Relaxed structures from a DFT study of S on C's site at the threading edge (a-type) dislocation in SiC (P63mc)

They can include metastable forms and reference structures, such as a clean host or a free molecule. Learned potentials proposed many of the starting structures, and made any amorphous part.

The defect in the perfect supercell (C239SSi240, charge +2), relaxed in r2SCAN:
480
Lattice="15.3883 -15.992 0 15.3883 15.992 0 0 0 10.0766" pbc="T T T"
Si 4.625 2.67 -0.001
Si 26.151 2.67 -0.001
Si 15.388 10.65 -0.001
C 13.828 -13.296 1.883
C 16.948 -13.296 1.883
C 15.388 -10.651 1.887
C 12.297 -10.646 1.884
C 18.479 -10.646 1.884
C 7.694 -7.997 1.887
C 10.768 -7.991 1.887
C 13.848 -7.991 1.887
C 16.929 -7.991 1.887
C 20.008 -7.991 1.887
C 6.158 -5.335 1.887
C 9.233 -5.33 1.887
C 12.31 -5.328 1.887
C 15.388 -5.328 1.887
C 18.466 -5.328 1.887
C 21.543 -5.33 1.887
C 24.618 -5.335 1.887
C 4.625 -2.671 1.887
C 7.699 -2.666 1.887
C 10.774 -2.665 1.887
C 13.85 -2.664 1.887
C 16.926 -2.664 1.887
C 20.002 -2.665 1.887
C 23.077 -2.666 1.887
C 26.151 -2.671 1.887
S 0 0 1.858
C 3.115 0.002 1.883
C 6.175 0.003 1.884
C 9.24 0.001 1.887
C 12.313 0 1.887
C 15.388 0 1.887
C 18.463 0 1.887
C 21.536 0.001 1.887
C 24.601 0.003 1.884
C 27.662 0.002 1.883
C 4.619 2.667 1.889
C 7.697 2.666 1.887
C 10.774 2.665 1.887
C 13.85 2.664 1.887
C 16.926 2.664 1.887
C 20.003 2.665 1.887
C 23.079 2.666 1.887
C 26.157 2.667 1.889
C 6.158 5.332 1.887
C 9.234 5.329 1.887
C 12.311 5.328 1.887
C 15.388 5.328 1.887
C 18.465 5.328 1.887
C 21.542 5.329 1.887
C 24.618 5.332 1.887
C 7.694 7.995 1.887
C 10.77 7.989 1.887
C 13.85 7.991 1.887
C 16.927 7.991 1.887
C 20.007 7.989 1.887
C 12.304 10.642 1.884
C 18.473 10.642 1.884
C 15.388 10.657 1.889
C 13.833 13.293 1.883
C 16.943 13.293 1.883
Si 13.828 -11.498 2.519
Si 16.948 -11.498 2.519
Si 9.231 -8.881 2.519
Si 12.304 -8.867 2.519
Si 15.388 -8.865 2.519
Si 18.472 -8.866 2.519
Si 21.545 -8.881 2.519
Si 7.7 -6.222 2.519
Si 10.772 -6.214 2.519
Si 13.849 -6.211 2.519
Si 16.927 -6.211 2.519
Si 20.004 -6.214 2.519
Si 23.077 -6.222 2.519
Si 6.172 -3.563 2.519
Si 9.24 -3.554 2.519
Si 12.313 -3.551 2.519
Si 15.388 -3.55 2.519
Si 18.463 -3.551 2.519
Si 21.536 -3.554 2.519
Si 24.604 -3.563 2.519
Si 4.672 -0.896 2.519
Si 7.714 -0.891 2.519
Si 10.779 -0.888 2.519
Si 13.851 -0.888 2.519
Si 16.925 -0.888 2.519
Si 19.997 -0.888 2.519
Si 23.062 -0.891 2.519
Si 26.104 -0.897 2.519
Si 3.098 1.789 2.532
Si 6.169 1.78 2.52
Si 9.24 1.777 2.519
Si 12.313 1.776 2.519
Si 15.388 1.776 2.519
Si 18.463 1.776 2.519
Si 21.536 1.777 2.519
Si 24.608 1.78 2.52
Si 27.678 1.789 2.532
Si 7.699 4.443 2.519
Si 10.774 4.44 2.519
Si 13.85 4.438 2.519
Si 16.926 4.438 2.519
Si 20.002 4.44 2.519
Si 23.077 4.443 2.519
Si 4.626 4.451 2.52
Si 26.15 4.451 2.52
Si 9.231 7.103 2.519
Si 12.309 7.101 2.519
Si 15.388 7.099 2.519
Si 18.467 7.101 2.519
Si 21.545 7.103 2.519
Si 10.76 9.757 2.519
Si 13.846 9.758 2.52
Si 16.93 9.758 2.52
Si 20.016 9.757 2.519
Si 12.276 12.394 2.519
Si 15.388 12.414 2.532
Si 18.5 12.394 2.519
Si 15.388 -13.937 2.607
Si 1.78 -1.028 2.607
Si 28.996 -1.028 2.607
C 15.388 -14.191 4.436
C 13.846 -11.539 4.411
C 16.93 -11.539 4.411
C 9.233 -8.884 4.413
C 12.309 -8.879 4.413
C 15.388 -8.878 4.413
C 18.467 -8.879 4.413
C 21.543 -8.884 4.413
C 7.696 -6.22 4.413
C 10.772 -6.217 4.413
C 13.849 -6.216 4.413
C 16.927 -6.216 4.413
C 20.004 -6.217 4.413
C 23.08 -6.22 4.413
C 6.16 -3.557 4.413
C 9.236 -3.554 4.413
C 12.312 -3.553 4.413
C 15.388 -3.552 4.413
C 18.465 -3.553 4.413
C 21.541 -3.554 4.413
C 24.616 -3.557 4.413
C 1.559 -0.901 4.435
C 4.627 -0.891 4.411
C 7.7 -0.89 4.413
C 10.774 -0.889 4.413
C 13.85 -0.888 4.413
C 16.926 -0.888 4.413
C 20.002 -0.889 4.413
C 23.076 -0.889 4.413
C 26.149 -0.891 4.411
C 29.217 -0.901 4.435
C 3.08 1.778 4.419
C 6.158 1.777 4.414
C 9.235 1.777 4.413
C 12.311 1.776 4.413
C 15.388 1.776 4.413
C 18.465 1.776 4.413
C 21.541 1.776 4.413
C 24.618 1.777 4.414
C 27.696 1.778 4.419
C 4.618 4.445 4.414
C 7.695 4.442 4.413
C 10.772 4.441 4.413
C 13.849 4.441 4.413
C 16.927 4.441 4.413
C 20.004 4.441 4.413
C 23.081 4.442 4.413
C 26.158 4.445 4.414
C 9.231 7.106 4.413
C 12.31 7.105 4.413
C 15.388 7.105 4.413
C 18.466 7.105 4.413
C 21.545 7.106 4.413
C 10.768 9.768 4.413
C 13.848 9.769 4.414
C 16.928 9.769 4.414
C 20.009 9.768 4.413
C 12.303 12.429 4.411
C 15.388 12.435 4.419
C 18.474 12.429 4.411
Si 13.826 -13.3 5.05
Si 16.95 -13.3 5.05
Si 12.3 -10.647 5.039
Si 15.388 -10.645 5.038
Si 18.476 -10.647 5.039
Si 7.693 -7.997 5.037
Si 10.768 -7.99 5.038
Si 13.847 -7.987 5.038
Si 16.929 -7.987 5.038
Si 20.008 -7.99 5.038
Si 6.16 -5.336 5.038
Si 9.235 -5.33 5.038
Si 12.311 -5.327 5.037
Si 15.388 -5.326 5.038
Si 18.465 -5.327 5.037
Si 21.541 -5.33 5.038
Si 24.616 -5.336 5.038
Si 4.63 -2.674 5.038
Si 7.702 -2.667 5.038
Si 10.776 -2.664 5.037
Si 13.85 -2.663 5.037
Si 16.926 -2.663 5.037
Si 20 -2.664 5.037
Si 23.074 -2.667 5.038
Si 26.146 -2.674 5.038
Si 0 0 5.025
Si 3.112 0.007 5.05
Si 6.173 0.002 5.039
Si 9.242 0.001 5.038
Si 12.314 0 5.037
Si 15.388 0 5.037
Si 18.462 0 5.037
Si 21.535 0.001 5.038
Si 24.603 0.002 5.039
Si 27.664 0.007 5.05
Si 4.632 2.674 5.04
Si 7.703 2.668 5.038
Si 10.776 2.665 5.037
Si 13.851 2.663 5.037
Si 16.926 2.663 5.037
Si 20 2.665 5.037
Si 23.073 2.668 5.038
Si 26.144 2.674 5.04
Si 6.162 5.335 5.038
Si 9.236 5.329 5.037
Si 12.312 5.326 5.037
Si 15.388 5.325 5.037
Si 18.464 5.326 5.037
Si 21.54 5.329 5.037
Si 24.614 5.335 5.038
Si 7.695 7.995 5.037
Si 10.77 7.989 5.038
Si 13.849 7.986 5.038
Si 16.928 7.986 5.038
Si 20.006 7.989 5.038
Si 12.304 10.645 5.039
Si 15.388 10.643 5.04
Si 18.472 10.645 5.039
Si 13.838 13.293 5.05
Si 16.938 13.293 5.05
C 13.844 -13.313 6.925
C 16.932 -13.313 6.925
C 12.308 -10.656 6.927
C 15.388 -10.656 6.925
C 18.468 -10.656 6.927
C 7.694 -7.996 6.926
C 10.77 -7.993 6.926
C 13.849 -7.993 6.926
C 16.927 -7.993 6.926
C 20.006 -7.993 6.926
C 6.157 -5.333 6.926
C 9.233 -5.33 6.926
C 12.311 -5.329 6.926
C 15.388 -5.329 6.926
C 18.465 -5.329 6.926
C 21.543 -5.33 6.926
C 24.619 -5.333 6.926
C 4.621 -2.668 6.925
C 7.697 -2.666 6.926
C 10.773 -2.665 6.926
C 13.85 -2.665 6.926
C 16.926 -2.665 6.926
C 20.003 -2.665 6.926
C 23.079 -2.666 6.926
C 26.155 -2.668 6.925
C 0 0 6.919
C 3.092 -0.002 6.925
C 6.161 0 6.926
C 9.236 0 6.926
C 12.312 0 6.926
C 15.388 0 6.926
C 18.464 0 6.926
C 21.54 0 6.926
C 24.615 0 6.926
C 27.684 -0.002 6.925
C 4.62 2.667 6.927
C 7.696 2.666 6.926
C 10.773 2.665 6.926
C 13.85 2.664 6.926
C 16.926 2.664 6.926
C 20.003 2.665 6.926
C 23.08 2.666 6.926
C 26.156 2.667 6.927
C 6.157 5.332 6.926
C 9.233 5.33 6.926
C 12.311 5.329 6.926
C 15.388 5.329 6.926
C 18.465 5.329 6.926
C 21.543 5.33 6.926
C 24.619 5.332 6.926
C 7.694 7.996 6.926
C 10.77 7.993 6.926
C 13.849 7.993 6.926
C 16.927 7.993 6.926
C 20.006 7.993 6.926
C 12.307 10.656 6.926
C 15.388 10.656 6.927
C 18.469 10.656 6.926
C 13.84 13.315 6.924
C 16.936 13.315 6.924
Si 1.569 0.906 7.514
Si 29.207 0.906 7.514
Si 15.388 14.18 7.514
Si 12.296 -12.424 7.558
Si 15.388 -12.423 7.552
Si 18.48 -12.424 7.558
Si 10.764 -9.765 7.557
Si 13.846 -9.763 7.556
Si 16.93 -9.763 7.556
Si 20.012 -9.765 7.557
Si 9.231 -7.105 7.557
Si 12.309 -7.102 7.557
Si 15.388 -7.101 7.557
Si 18.467 -7.102 7.557
Si 21.545 -7.105 7.557
Si 4.622 -4.45 7.556
Si 26.154 -4.45 7.556
Si 7.698 -4.444 7.557
Si 10.773 -4.44 7.557
Si 13.85 -4.439 7.557
Si 16.927 -4.439 7.557
Si 20.003 -4.44 7.557
Si 23.078 -4.444 7.557
Si 3.091 -1.785 7.552
Si 6.165 -1.779 7.556
Si 9.239 -1.777 7.557
Si 12.313 -1.776 7.557
Si 15.388 -1.776 7.557
Si 18.463 -1.776 7.557
Si 21.537 -1.777 7.557
Si 24.611 -1.779 7.556
Si 27.685 -1.785 7.552
Si 4.636 0.894 7.558
Si 7.705 0.89 7.556
Si 10.777 0.888 7.557
Si 13.851 0.888 7.557
Si 16.925 0.888 7.557
Si 19.999 0.888 7.557
Si 23.071 0.89 7.557
Si 26.14 0.894 7.558
Si 6.165 3.559 7.558
Si 9.238 3.554 7.557
Si 12.313 3.551 7.557
Si 15.388 3.55 7.557
Si 18.463 3.551 7.557
Si 21.538 3.554 7.557
Si 24.611 3.559 7.558
Si 7.698 6.22 7.557
Si 10.773 6.215 7.557
Si 13.85 6.212 7.557
Si 16.927 6.212 7.557
Si 20.003 6.215 7.557
Si 23.078 6.22 7.557
Si 9.232 8.881 7.557
Si 12.308 8.873 7.556
Si 15.388 8.872 7.558
Si 18.468 8.873 7.556
Si 21.544 8.881 7.557
Si 13.845 11.53 7.557
Si 16.931 11.53 7.557
C 15.388 -12.432 9.448
C 3.083 -1.78 9.448
C 27.693 -1.78 9.448
C 1.562 0.902 9.418
C 29.214 0.902 9.418
C 15.388 14.188 9.418
C 12.306 -12.434 9.453
C 18.47 -12.434 9.453
C 10.768 -9.77 9.45
C 13.848 -9.769 9.451
C 16.928 -9.769 9.451
C 20.008 -9.77 9.45
C 9.231 -7.107 9.451
C 12.309 -7.106 9.451
C 15.388 -7.106 9.451
C 18.467 -7.106 9.451
C 21.545 -7.107 9.451
C 4.618 -4.446 9.451
C 7.695 -4.442 9.451
C 10.772 -4.441 9.451
C 13.849 -4.441 9.451
C 16.927 -4.441 9.451
C 20.004 -4.441 9.451
C 23.081 -4.442 9.451
C 26.158 -4.446 9.451
C 6.159 -1.777 9.451
C 9.235 -1.777 9.451
C 12.311 -1.776 9.451
C 15.388 -1.777 9.451
C 18.465 -1.777 9.451
C 21.541 -1.777 9.451
C 24.617 -1.777 9.451
C 4.622 0.89 9.453
C 7.699 0.89 9.45
C 10.774 0.889 9.451
C 13.85 0.888 9.451
C 16.926 0.888 9.451
C 20.002 0.889 9.451
C 23.078 0.89 9.45
C 26.154 0.89 9.453
C 6.157 3.554 9.453
C 9.235 3.553 9.451
C 12.311 3.553 9.451
C 15.388 3.552 9.451
C 18.465 3.553 9.451
C 21.542 3.553 9.451
C 24.619 3.554 9.453
C 7.696 6.219 9.451
C 10.772 6.217 9.451
C 13.85 6.217 9.451
C 16.927 6.217 9.451
C 20.004 6.217 9.451
C 23.081 6.219 9.451
C 9.233 8.883 9.451
C 12.31 8.879 9.45
C 15.388 8.882 9.452
C 18.466 8.879 9.45
C 21.543 8.883 9.451
C 13.848 11.544 9.453
C 16.928 11.544 9.453
Si 0 0 9.741
Si 13.846 -13.302 10.059
Si 16.93 -13.302 10.059
Si 12.304 -10.647 10.072
Si 15.388 -10.643 10.072
Si 18.472 -10.647 10.072
Si 7.695 -7.997 10.075
Si 10.77 -7.99 10.075
Si 13.848 -7.986 10.075
Si 16.928 -7.986 10.075
Si 20.006 -7.99 10.075
Si 6.162 -5.336 10.075
Si 9.236 -5.33 10.075
Si 12.311 -5.327 10.075
Si 15.388 -5.325 10.075
Si 18.465 -5.327 10.075
Si 21.54 -5.33 10.075
Si 24.614 -5.336 10.075
Si 4.632 -2.675 10.072
Si 7.703 -2.668 10.075
Si 10.776 -2.665 10.075
Si 13.851 -2.663 10.075
Si 16.926 -2.663 10.075
Si 20 -2.665 10.075
Si 23.073 -2.668 10.075
Si 26.144 -2.675 10.072
Si 3.101 -0.01 10.059
Si 6.171 -0.001 10.072
Si 9.241 0 10.075
Si 12.314 0 10.075
Si 15.388 0 10.075
Si 18.462 0 10.075
Si 21.535 0 10.075
Si 24.605 -0.001 10.072
Si 27.675 -0.01 10.059
Si 7.701 2.666 10.075
Si 10.775 2.664 10.075
Si 13.85 2.663 10.075
Si 16.926 2.663 10.075
Si 20.001 2.664 10.075
Si 23.075 2.666 10.075
Si 6.16 5.334 10.075
Si 9.235 5.329 10.075
Si 12.311 5.327 10.075
Si 15.388 5.326 10.075
Si 18.465 5.327 10.075
Si 21.541 5.329 10.075
Si 24.616 5.334 10.075
Si 7.693 7.995 10.075
Si 10.769 7.99 10.075
Si 13.848 7.988 10.075
Si 16.928 7.988 10.075
Si 20.007 7.99 10.075
Si 12.302 10.648 10.072
Si 18.474 10.648 10.072
Si 13.83 13.311 10.059
Si 16.947 13.311 10.059

The defect in the perfect supercell (C239SSi240), relaxed in r2SCAN:
480
Lattice="15.3883 -15.992 0 15.3883 15.992 0 0 0 10.0766" pbc="T T T"
Si 13.829 -13.315 0.004
Si 12.304 -10.656 0
Si 15.372 -10.623 0.005
Si 18.483 -10.623 0.005
Si 7.695 -7.999 0
Si 10.77 -7.994 0
Si 13.845 -7.984 0.001
Si 16.927 -7.985 0.001
Si 20.01 -7.984 0.001
Si 6.162 -5.341 0.001
Si 9.235 -5.332 0.001
Si 12.31 -5.327 0.001
Si 15.388 -5.326 0.001
Si 18.467 -5.326 0.001
Si 21.545 -5.327 0.001
Si 24.62 -5.332 0.001
Si 4.641 -2.699 0.004
Si 7.703 -2.67 0.001
Si 10.775 -2.665 0.001
Si 13.851 -2.664 0.001
Si 16.927 -2.663 0.001
Si 20.004 -2.664 0.001
Si 23.08 -2.665 0.001
Si 26.152 -2.67 0.001
Si 6.197 -0.005 0.005
Si 9.246 -0.001 0.001
Si 12.316 0 0.001
Si 15.39 0.001 0
Si 18.465 0.001 0
Si 21.539 0 0.001
Si 24.609 -0.001 0.001
Si 27.658 -0.005 0.005
Si 4.637 2.677 0.004
Si 7.703 2.668 -0.001
Si 10.776 2.666 0
Si 13.851 2.665 0
Si 16.927 2.665 0
Si 20.003 2.665 0
Si 23.079 2.666 0
Si 26.152 2.668 -0.001
Si 6.163 5.336 -0.001
Si 9.236 5.331 0
Si 12.312 5.329 0
Si 15.389 5.329 0
Si 18.466 5.329 0
Si 21.543 5.329 0
Si 24.619 5.331 0
Si 7.696 7.998 0
Si 10.771 7.993 0
Si 13.849 7.992 0
Si 16.927 7.991 0
Si 20.006 7.992 0
Si 12.304 10.651 0.001
Si 15.387 10.651 -0.001
Si 18.468 10.651 -0.001
Si 13.825 13.293 0.005
Si 16.928 13.303 0.004
Si 16.927 -13.093 0.082
Si 3.28 -0.117 0.082
Si 30.575 -0.117 0.082
C 13.835 -13.318 1.876
C 16.927 -13.304 1.909
C 12.308 -10.658 1.888
C 15.385 -10.65 1.891
C 18.47 -10.65 1.891
C 7.695 -7.998 1.889
C 10.771 -7.994 1.889
C 13.848 -7.99 1.889
C 16.928 -7.99 1.89
C 20.007 -7.99 1.889
C 6.159 -5.336 1.889
C 9.235 -5.332 1.889
C 12.311 -5.328 1.889
C 15.389 -5.327 1.889
C 18.466 -5.327 1.889
C 21.544 -5.328 1.889
C 24.62 -5.331 1.889
C 4.624 -2.674 1.891
C 7.699 -2.668 1.89
C 10.774 -2.665 1.889
C 13.851 -2.664 1.889
C 16.927 -2.664 1.889
C 20.004 -2.664 1.889
C 23.08 -2.665 1.889
C 26.156 -2.668 1.89
C 3.097 -0.011 1.909
C 6.167 -0.002 1.891
C 9.239 0 1.889
C 12.314 0 1.889
C 15.39 0.001 1.889
C 18.465 0.001 1.889
C 21.541 0 1.889
C 24.616 0 1.889
C 27.688 -0.002 1.891
C 30.758 -0.011 1.909
C 4.631 2.674 1.876
C 7.7 2.666 1.888
C 10.775 2.665 1.889
C 13.851 2.665 1.889
C 16.927 2.665 1.889
C 20.004 2.665 1.889
C 23.08 2.665 1.889
C 26.155 2.666 1.888
C 6.159 5.334 1.888
C 9.235 5.331 1.889
C 12.312 5.33 1.889
C 15.389 5.329 1.889
C 18.466 5.329 1.889
C 21.543 5.33 1.889
C 24.62 5.331 1.889
C 7.695 7.998 1.889
C 10.771 7.994 1.889
C 13.849 7.993 1.888
C 16.928 7.993 1.889
C 20.006 7.993 1.889
C 12.308 10.656 1.889
C 15.387 10.655 1.888
C 18.468 10.655 1.888
C 13.843 13.318 1.891
C 16.928 13.309 1.876
Si 15.364 -14.201 2.513
Si 13.845 -11.543 2.523
Si 9.234 -8.885 2.52
Si 12.309 -8.881 2.521
Si 15.387 -8.874 2.525
Si 18.468 -8.874 2.525
Si 21.545 -8.881 2.521
Si 7.697 -6.222 2.521
Si 10.773 -6.218 2.521
Si 13.849 -6.214 2.521
Si 16.927 -6.214 2.522
Si 20.006 -6.214 2.521
Si 23.082 -6.218 2.521
Si 6.163 -3.561 2.525
Si 9.237 -3.555 2.521
Si 12.312 -3.552 2.521
Si 15.389 -3.551 2.521
Si 18.466 -3.551 2.521
Si 21.542 -3.552 2.521
Si 24.618 -3.555 2.521
Si 1.539 -0.917 2.513
Si 7.704 -0.891 2.525
Si 10.777 -0.889 2.521
Si 13.852 -0.888 2.521
Si 16.927 -0.887 2.521
Si 20.003 -0.888 2.521
Si 23.078 -0.889 2.521
Si 26.151 -0.891 2.525
Si 3.103 1.791 2.513
Si 6.164 1.777 2.523
Si 9.238 1.777 2.521
Si 12.313 1.777 2.52
Si 15.389 1.777 2.52
Si 18.466 1.777 2.52
Si 21.542 1.777 2.52
Si 24.617 1.777 2.521
Si 27.691 1.777 2.523
Si 4.622 4.449 2.523
Si 7.697 4.443 2.521
Si 10.773 4.442 2.52
Si 13.85 4.441 2.52
Si 16.928 4.441 2.52
Si 20.005 4.441 2.52
Si 23.082 4.442 2.52
Si 26.158 4.443 2.521
Si 9.233 7.107 2.52
Si 12.31 7.106 2.52
Si 15.388 7.105 2.52
Si 18.467 7.105 2.52
Si 21.545 7.106 2.52
Si 10.769 9.77 2.521
Si 13.847 9.768 2.521
Si 16.928 9.769 2.521
Si 20.008 9.768 2.521
Si 12.303 12.431 2.525
Si 15.385 12.43 2.523
Si 18.47 12.43 2.523
Si 16.928 -11.518 2.553
Si 4.644 -0.905 2.553
Si 29.211 -0.905 2.553
C 15.351 -14.193 4.37
C 16.927 -11.55 4.419
C 13.846 -11.544 4.416
C 9.234 -8.885 4.415
C 12.31 -8.881 4.415
C 15.388 -8.879 4.417
C 18.467 -8.879 4.417
C 21.545 -8.881 4.415
C 7.697 -6.221 4.415
C 10.773 -6.218 4.415
C 13.85 -6.215 4.415
C 16.927 -6.215 4.415
C 20.005 -6.215 4.415
C 23.082 -6.218 4.415
C 6.16 -3.557 4.417
C 9.236 -3.555 4.415
C 12.313 -3.552 4.415
C 15.389 -3.552 4.415
C 18.466 -3.552 4.415
C 21.542 -3.552 4.415
C 24.618 -3.555 4.415
C 1.539 -0.933 4.37
C 4.616 -0.889 4.419
C 7.699 -0.89 4.417
C 10.776 -0.889 4.415
C 13.851 -0.888 4.415
C 16.927 -0.887 4.415
C 20.003 -0.888 4.415
C 23.079 -0.889 4.415
C 26.155 -0.89 4.417
C 29.239 -0.889 4.419
C 3.116 1.799 4.37
C 6.163 1.777 4.416
C 9.238 1.776 4.415
C 12.313 1.777 4.415
C 15.389 1.777 4.415
C 18.466 1.777 4.415
C 21.542 1.777 4.415
C 24.617 1.776 4.415
C 27.692 1.777 4.416
C 4.62 4.448 4.416
C 7.696 4.443 4.415
C 10.773 4.442 4.415
C 13.85 4.442 4.415
C 16.927 4.442 4.415
C 20.005 4.442 4.415
C 23.082 4.442 4.415
C 26.159 4.443 4.415
C 9.232 7.107 4.415
C 12.31 7.106 4.415
C 15.388 7.106 4.414
C 18.467 7.106 4.414
C 21.545 7.106 4.415
C 10.769 9.77 4.415
C 13.847 9.769 4.414
C 16.928 9.77 4.415
C 20.008 9.769 4.414
C 12.307 12.434 4.417
C 15.385 12.431 4.416
C 18.47 12.431 4.416
Si 16.927 -13.398 5.033
Si 13.845 -13.324 5.03
Si 12.31 -10.657 5.038
Si 15.394 -10.663 5.039
Si 18.461 -10.663 5.038
Si 7.696 -7.998 5.038
Si 10.772 -7.995 5.039
Si 13.85 -7.992 5.039
Si 16.927 -7.992 5.039
Si 20.005 -7.992 5.039
Si 6.158 -5.333 5.039
Si 9.235 -5.331 5.039
Si 12.311 -5.329 5.039
Si 15.389 -5.328 5.039
Si 18.466 -5.328 5.039
Si 21.544 -5.329 5.039
Si 24.62 -5.331 5.039
Si 4.618 -2.661 5.038
Si 7.697 -2.667 5.039
Si 10.774 -2.665 5.039
Si 13.851 -2.664 5.039
Si 16.927 -2.664 5.039
Si 20.004 -2.664 5.039
Si 23.081 -2.665 5.039
Si 26.158 -2.667 5.039
Si 0.062 0.035 5.033
Si 3.017 0.035 5.033
Si 6.152 -0.004 5.038
Si 9.237 -0.001 5.039
Si 12.313 0 5.039
Si 15.389 0.001 5.039
Si 18.465 0.001 5.039
Si 21.541 0 5.039
Si 24.618 -0.001 5.039
Si 27.703 -0.004 5.038
Si 4.622 2.668 5.03
Si 7.699 2.664 5.038
Si 10.774 2.665 5.038
Si 13.851 2.665 5.039
Si 16.927 2.665 5.039
Si 20.004 2.665 5.039
Si 23.08 2.665 5.038
Si 26.156 2.664 5.038
Si 6.156 5.335 5.038
Si 9.234 5.33 5.038
Si 12.311 5.33 5.038
Si 15.389 5.33 5.038
Si 18.466 5.33 5.038
Si 21.544 5.33 5.038
Si 24.621 5.33 5.038
Si 7.695 7.997 5.039
Si 10.771 7.994 5.038
Si 13.849 7.993 5.038
Si 16.927 7.994 5.038
Si 20.006 7.993 5.038
Si 12.308 10.659 5.039
Si 15.386 10.657 5.038
Si 18.469 10.658 5.038
Si 13.849 13.331 5.038
Si 16.928 13.32 5.03
C 13.852 -13.328 6.931
C 16.927 -13.247 6.922
C 12.308 -10.659 6.926
C 15.382 -10.647 6.928
C 18.473 -10.647 6.928
C 7.696 -7.999 6.927
C 10.772 -7.995 6.927
C 13.847 -7.988 6.927
C 16.928 -7.99 6.928
C 20.008 -7.988 6.927
C 6.16 -5.338 6.927
C 9.235 -5.332 6.927
C 12.311 -5.327 6.927
C 15.388 -5.327 6.928
C 18.466 -5.327 6.928
C 21.544 -5.328 6.927
C 24.62 -5.332 6.927
C 4.625 -2.679 6.928
C 7.699 -2.668 6.928
C 10.775 -2.665 6.927
C 13.851 -2.664 6.927
C 16.927 -2.664 6.927
C 20.004 -2.664 6.927
C 23.08 -2.665 6.927
C 26.156 -2.668 6.928
C 3.147 -0.04 6.922
C 6.171 -0.001 6.928
C 9.242 -0.001 6.927
C 12.315 0 6.927
C 15.39 0.001 6.927
C 18.465 0.001 6.927
C 21.54 0 6.927
C 24.613 -0.001 6.927
C 27.683 -0.001 6.928
C 30.708 -0.04 6.922
Si 1.539 0.888 6.873
C 4.615 2.664 6.931
C 7.698 2.666 6.926
C 10.775 2.665 6.927
C 13.851 2.665 6.927
C 16.928 2.665 6.927
C 20.004 2.665 6.927
C 23.08 2.665 6.927
C 26.157 2.666 6.926
C 6.158 5.333 6.926
C 9.235 5.331 6.927
C 12.312 5.329 6.927
C 15.389 5.329 6.927
C 18.466 5.329 6.927
C 21.543 5.33 6.927
C 24.62 5.331 6.926
C 7.695 7.997 6.927
C 10.771 7.993 6.927
C 13.849 7.993 6.927
C 16.928 7.993 6.926
C 20.006 7.993 6.927
C 12.306 10.654 6.927
C 15.388 10.656 6.926
C 18.467 10.656 6.926
C 13.841 13.313 6.928
C 16.927 13.328 6.931
Si 15.392 -12.421 7.55
Si 18.463 -12.421 7.55
Si 3.094 -1.783 7.55
Si 4.63 0.877 7.55
Si 29.225 0.877 7.55
Si 15.372 14.209 7.55
Si 12.308 -12.436 7.553
Si 10.77 -9.772 7.557
Si 13.845 -9.764 7.553
Si 16.927 -9.769 7.555
Si 20.01 -9.764 7.553
Si 9.233 -7.108 7.558
Si 12.309 -7.103 7.558
Si 15.388 -7.103 7.558
Si 18.467 -7.103 7.558
Si 21.546 -7.103 7.558
Si 4.622 -4.452 7.553
Si 7.697 -4.445 7.558
Si 10.773 -4.441 7.558
Si 13.85 -4.44 7.558
Si 16.928 -4.44 7.558
Si 20.005 -4.44 7.558
Si 23.082 -4.441 7.558
Si 26.158 -4.445 7.558
Si 6.159 -1.779 7.554
Si 9.237 -1.777 7.558
Si 12.313 -1.776 7.558
Si 15.389 -1.776 7.559
Si 18.466 -1.776 7.559
Si 21.542 -1.776 7.558
Si 24.618 -1.777 7.558
Si 27.696 -1.779 7.554
Si 7.705 0.888 7.553
Si 10.777 0.889 7.558
Si 13.852 0.889 7.558
Si 16.927 0.889 7.558
Si 20.003 0.889 7.558
Si 23.078 0.889 7.558
Si 26.15 0.888 7.553
Si 6.159 3.556 7.553
Si 9.236 3.554 7.557
Si 12.313 3.553 7.558
Si 15.389 3.553 7.558
Si 18.466 3.553 7.558
Si 21.542 3.553 7.558
Si 24.619 3.554 7.557
Si 7.697 6.22 7.557
Si 10.773 6.218 7.558
Si 13.85 6.217 7.558
Si 16.927 6.217 7.558
Si 20.005 6.217 7.558
Si 23.082 6.218 7.558
Si 9.233 8.884 7.558
Si 12.309 8.88 7.558
Si 15.389 8.881 7.557
Si 18.466 8.881 7.557
Si 21.546 8.88 7.558
Si 13.845 11.54 7.553
Si 16.927 11.545 7.553
C 12.302 -12.433 9.447
S 1.539 0.888 9.375
C 6.165 3.559 9.447
C 16.928 11.539 9.447
C 15.366 -12.406 9.457
C 18.489 -12.406 9.457
C 10.768 -9.77 9.452
C 13.838 -9.758 9.45
C 16.927 -9.764 9.454
C 20.017 -9.758 9.45
C 9.232 -7.108 9.453
C 12.307 -7.102 9.453
C 15.387 -7.102 9.453
C 18.468 -7.102 9.453
C 21.548 -7.102 9.453
C 4.623 -4.461 9.45
C 7.697 -4.446 9.453
C 10.772 -4.441 9.453
C 13.85 -4.44 9.453
C 16.927 -4.44 9.453
C 20.005 -4.44 9.453
C 23.083 -4.441 9.453
C 26.158 -4.446 9.453
C 3.094 -1.813 9.457
C 6.163 -1.781 9.454
C 9.238 -1.777 9.453
C 12.313 -1.776 9.453
C 15.389 -1.776 9.453
C 18.466 -1.776 9.453
C 21.542 -1.776 9.453
C 24.617 -1.777 9.453
C 27.692 -1.781 9.454
C 4.656 0.892 9.457
C 7.713 0.891 9.45
C 10.779 0.889 9.453
C 13.852 0.889 9.453
C 16.927 0.889 9.453
C 20.002 0.889 9.453
C 23.076 0.889 9.453
C 26.142 0.891 9.45
C 29.199 0.892 9.457
C 9.238 3.555 9.452
C 12.313 3.553 9.453
C 15.389 3.553 9.453
C 18.465 3.553 9.453
C 21.541 3.553 9.453
C 24.617 3.555 9.452
C 7.699 6.222 9.452
C 10.774 6.217 9.452
C 13.85 6.216 9.453
C 16.928 6.216 9.452
C 20.005 6.216 9.453
C 23.081 6.217 9.453
C 9.234 8.884 9.453
C 12.309 8.878 9.453
C 15.388 8.878 9.452
C 18.466 8.878 9.452
C 21.546 8.878 9.453
C 13.843 11.532 9.45
C 15.373 14.179 9.457
